Computed values

* MgHgSe2 in Cm, (010) surface, 10.7 Å film: hybrid DFT (HSE06) calculated smallest valence-to-conduction band gap at the same k-point 2.171 eV
* Cu2SnS2Se in Cmc21, (110)-oriented surface, 5.8 Å thick: N12-SX IP 5.50 eV
* BaMgAu2Al2 in P-3m1: hybrid DFT (HSE06) average DOS within approximately ±0.2 eV of the Fermi level 0.338 states/eV per atom
* YRh6Si4 in P-6m2, Fe(Rh) center (4-fold site), substituted fraction x = 1/18: DFT (r2SCAN) energy of substitution 1.96 eV
* V4Cr2Mn3 in P-3m1, (10-11)-oriented surface, 12.6 Å thick: SOGGA (remark: doubtful: it includes the strain energy of another functional's geometry) E_surf 3.68 J m-2
* ZnIn2Se4, Li(Zn) center in a sheet, substituted fraction x = 1/4: DFT (PBEsol) (remark: doubtful) work function 6.57 eV
* infinite-layer SrCuO2, Na(Sr) center, substituted fraction x = 1/8: DFT (r2SCAN) average DOS within approximately ±0.4 eV of the Fermi level 0.218 states/eV per atom
* TlHSnF6 in P1, Va(Tl)^{0} center, 36 atoms per supercell, pure elements as reference: SevenNet-0 (machine-learned potential) formation energy 2.97 eV
* spinel Sc2MnS4, Va(S)^{0} center, 28 atoms per supercell, pure elements as reference: DFT (r2SCAN) (remark: not the ground state) formation energy 4.95 eV
* CoFe3PtNi3 in Cm: DFT (r2SCAN) average DOS within approximately ±0.4 eV of the Fermi level 0.783 states/eV per atom, spin polarization P close to the Fermi level -63.54 %, largest single-site spin moment (m_max) 3.056 Bohr magnetons
* Hf2AlSi2 in Immm, (100)-oriented surface, 5.7 Å thick: hybrid DFT (HSE06) calculated band gap E_g 0.00 eV
* HfPd2Au in P4/mmm, (110)-oriented surface, 7.3 Å thick: DFT (r2SCAN) average DOS within approximately ±0.2 eV of the Fermi level 0.412 states/eV per atom
* Y2AgZn4Al3 in P-4m2, Va(Zn)^{0} center (site 2 of 3), cell size N_atoms = 30: DFT (r2SCAN) average DOS within approximately ±0.4 eV of the Fermi level 0.423 states/eV per atom
* ZrIr5P in P4/mmm, Hf(Zr) center, substituted fraction x = 1/4: hybrid DFT (HSE06) average DOS within approximately ±0.4 eV of the Fermi level 0.353 states/eV per atom
* wolframite-type GaTaO4 in P2/c, Pd substituting for Ta, 1 in 4: DFT (r2SCAN) net spin magnetisation per cell 1 Bohr magnetons, largest single-site spin moment (m_max) 0.261 Bohr magnetons
* Rb2TeBr6 in I4/m, (101) surface, 12.4 Å film: hybrid DFT (HSE06) E_surf 0.04 J m-2
* PbI2, Sn substituting for Pb in a sheet, 1 in 12: DFT (r2SCAN) lattice parameter along the a axis 4.618 Å, z_max − z_min of the atomic positions 3.733 Å, average distance from the dopant site to its 6 nearest neighbors 3.210 Å, change in the in-plane area per atom -0.337 %
* In3Se2 in R-3m, neutral Ar interstitial, 35-atom cell: DFT (r2SCAN) average DOS within approximately ±0.4 eV of the Fermi level 0.225 states/eV per atom
* Co2Se3, (0001)-oriented film, ≈10 Å thick, Co → Cr substitution at the outermost Co sites: hybrid DFT (HSE06) (remark: doubtful: a label or description may not fit the structure that was computed) largest single-site spin moment (m_max) 2.999 Bohr magnetons
* BaLa2Te4 in Cmcm, As(Te) center (next to 2 Ba and 2 La), substituted fraction x = 1/16: hybrid DFT (HSE06) lattice parameter along the a axis 4.632 Å, cell length b 15.22 Å, c-axis lattice parameter 15.66 Å, average distance from the dopant site to its 4 nearest neighbors 3.189 Å, ΔV/V (per-atom volumes) -0.791 %
* CaLa2Zn in P4/mmm, neutral Zn vacancy, 32-atom cell, from the pure elements: MACE-MPA-0 (machine-learned potential) formation energy 1.38 eV
* Sn4PtS3Se7 in Cm, sheet, 2 layers: DFT (r2SCAN) calculated smallest valence-to-conduction band gap at the same k-point 1.097 eV
* full-Heusler HfNi2Sn in Fm-3m, (110)-oriented surface, 4.4 Å thick: hybrid DFT (HSE06) average DOS within approximately ±0.2 eV of the Fermi level 0.522 states/eV per atom
* SnSi6C in P1, Va(C)^{0} center, 32 atoms per supercell, pure elements as reference: PET-OMat-S (machine-learned potential) formation energy -0.45 eV